DFT results

## KSbO3-type La3Ir3O11
r2SCAN results
remark: the magnetic order is undecided
maximum local moment m_max: 0.49 Bohr magnetons
saturation magnetic polarisation J_s: 0.00 T
abs((N_↑ − N_↓)/(N_↑ + N_↓)) at E_F: 0.00 %
energy change from FM to the most stable non-FM ordering: -25 meV per magnetic atom

## IrZn2Al4 (space group Cmcm)
r2SCAN results
mass per unit volume: 6.71 g cm⁻³
signed distance to the hull of all other phases (positive above): 18 meV atom⁻¹
cohesive energy E_c: 3.90 eV/atom
DOS at the Fermi level: 0.16 per eV per atom

## CsMoSb (space group P63/m)
r2SCAN+rVV10 results
theoretical band gap: 0.23 eV

## trigonal TlCu3O2 (01-12) (space group P-3m1)
r2SCAN+rVV10 results
E_surf: 0.45 J m-2

## MgNiAl6V8O32 (space group R3)
r2SCAN+rVV10 results
volume per atom: 11.8 Å^3/atom

## rhombohedral KBaPdTaO6 (10-17) (space group R3m)
r2SCAN+rVV10 results
remark: may be polar
E_surf: 1.37 J m-2

## rhombohedral Ta4GeC3 (0001) (space group R-3m)
r2SCAN results
E_surf: 2.09 J m-2

## hexagonal Zr5ZnGe3 (space group P63/mcm)
r2SCAN results
mass per unit volume: 7.24 g cm⁻³
signed distance to the hull of all other phases (positive above): 44 meV atom⁻¹
cohesive energy E_c: 5.38 eV/atom
DOS at the Fermi level: 0.64 per eV per atom

## trigonal MgBe2N2 (space group P-3m1), point defect Vac(N)
the study of a defect in DD-RSH-CAM (with r2SCAN's lattice and size correction) results
anion vacancy donor level below the conduction band minimum (DD-RSH-CAM): 1.48 eV
defect acceptor ionization energy E_A − E_V from DD-RSH-CAM: 5.09 eV
DD-RSH-CAM depth of the defect's deepest level from the nearer band edge: 1.48 eV

## monoclinic Ca2TaVO6 (space group P21/c)
HSE06 results
net magnetic moment μ: 0.00 μ_B/atom

## monoclinic Bi2Cr5O18 (space group C2)
r2SCAN+rVV10 results
formation energy per atom: -1.67 eV/atom

## monoclinic Li3Hf9Ni3Pd5PtAl3Sn6 (space group Cm)
r2SCAN results
Young's modulus (Y): 188 GPa

## W2Ge (space group P4/mmm)
r2SCAN results
remark: with spin-orbit coupling
signed distance to the hull of all other phases (positive above): 97 meV atom⁻¹

## NbNi6Ga (space group Pm-3m), (110) surface, no spin
r2SCAN results
E_surf: 2.59 J m-2

## cubic Ni9As8 (space group Fm-3m)
r2SCAN+rVV10 results
incompressibility: 123 GPa

## Ti9Si12Se2S (space group F222)
r2SCAN results
volume per atom: 15.0 Å^3/atom

## rhombohedral Nb2SiSe4Cl3 (space group R3)
optB86b-vdW results
exfoliation energy: 12.1 meV Å⁻²

## ScZr2Ru4Bi (space group I4/mmm)
r2SCAN+rVV10 results
formation energy per atom: -0.52 eV/atom

## Mg3WN4 (space group Cm)
HSE06 results
theoretical band gap: 4.26 eV

## monoclinic Co7GeSi17 (space group P21/m)
r2SCAN results
shear modulus G: 67 GPa
Young's modulus (Y): 176 GPa

## triclinic NiTi7V7O24(PO4) (space group P1)
r2SCAN+U results
volume per atom: 12.1 Å^3/atom

## triclinic EuHf6WO16 (space group P1)
r2SCAN results
remark: the magnetic order is undecided
net magnetic moment μ: 0.29 μ_B/atom

## tetragonal CoSi4 (space group I4/mmm)
r2SCAN results
mass per unit volume: 4.08 g cm⁻³
signed distance to the hull of all other phases (positive above): 130 meV atom⁻¹
cohesive energy E_c: 4.79 eV/atom
DOS at the Fermi level: 0.22 per eV per atom

## orthorhombic Y3Ni4 (021) (space group Cmcm)
r2SCAN results
E_surf: 1.22 J m-2